r2SCAN gives rock-salt InN (Fm-3m, no. 225) a calculated bandgap energy of 0.5 eV. In experiments on InN (wurtzite, P63mc), the band gap is 0.69 eV (0 K).
HSE06@PBE gives a sheet of SnCdO2 a calculated bandgap energy of 2.2 eV.
PBEsol predicts that tetragonal InAu2Sb (P4/mmm, no. 123) has a calculated bandgap energy of 0.0 eV.
PBE0@PBE predicts that cristobalite-type BAsO4 (uniaxially strained by +1% along [110]) has a calculated bandgap energy of 7.1 eV.
HSE06@PBE gives orthorhombic Zn2MgSe3 (Imm2, no. 44) a calculated bandgap energy of 2.7 eV.
WC predicts that rhombohedral CuNiRu2 (R3m, no. 160) has a calculated bandgap energy of 0.0 eV.
GW (G₀W₀@PBE) predicts that Al4TeSeS2 (P3m1) (on the lattice of Ga4TeSeS2) has a calculated bandgap energy of 1.6 eV.
PBEsol gives beta-MnO2 (uniaxially strained by +2.25% along [110]) a calculated bandgap energy of 0.0 eV. In the lab, unstrained MnO2 (pyrolusite, P42/mnm) shows a band gap of 0.25 eV.
PBEsol gives monoclinic WO3 (P2_1/c, no. 14) a calculated bandgap energy of 1.5 eV. As measured, WO3 (phase not stated) has a band gap of 2.7 eV (indirect, approximate).
PBE predicts that tetragonal Al2ScLuO6 (I-42m, no. 121) (with the lattice vectors of LaScAl2O6) has a calculated bandgap energy of 3.0 eV.
HSE06 gives a sheet of GeBiSbS4 a calculated bandgap energy of 0.5 eV.
revPBE predicts that Ge2SbGaTe5 (P3m1) (-1.5% biaxial strain in the (0001) plane) has a calculated bandgap energy of 0.0 eV.